θ-Al2O3 (C2/m), Ga on Al's site next to a vacancy of O, charge +1, spin 1/2, on the Al site with 4 O at a mean 1.77 Å and the O site with 3 Al at a mean 1.83 Å, about Cs symmetry, nucleus: O with 2 Al at 1.75 to 1.87 Å and 1 Ga at 1.83 Å, 1.83 Å from the atom with the most spin, mean of 2 alike by HSE06 (remark: this charge is never the stable one) -> net p spin on the atom (in its PAW sphere) 0.052 electrons
o-hafnium oxide (Pca21, no. 29), La_{Hf}-Ta_{Hf} complex, charge +1, spin 1/2, about C1 symmetry, nucleus: O with 3 Hf at 2.03 to 2.15 Å, 4.54 Å from the atom with the most spin by HSE06 (remark: a lower, rearranged state exists; the electron may be partly the host's own) -> net p spin on the atom (in its PAW sphere) 0.018 electrons
baddeleyite (zirconia), C_{O}-Sc_{Zr} complex, charge +1, spin 1, on the O site with 3 Zr at a mean 2.09 Å, about C1 symmetry, nucleus: O with 1 C at 1.31 Å, 1 Sc at 2.18 Å and 2 Zr at 2.22 to 2.86 Å, 1.31 Å from the atom with the most spin by HSE06 -> net p spin on the atom (in its PAW sphere) 0.195 electrons
aluminum nitride (AlN), Hf_{Al}-Ti_{Al} complex, charge +1, spin 1/2, about Cs symmetry, nucleus: N with 2 Al at 1.88 Å, 1 Hf at 2.01 Å and 1 Ti at 2.08 Å, 2.08 Å from the atom with the most spin by HSE06 -> net p spin on the atom (in its PAW sphere) 0.003 electrons